[r²SCAN+D3(BJ)] Ba2AlO3Cl (No. 129): cell volume per atom = 17.0 Å³ per atom
[PET-MAD-S 1.6 (machine-learned potential)] Mg2Ti2Au2AgZn (No. 115): compression modulus = 100 GPa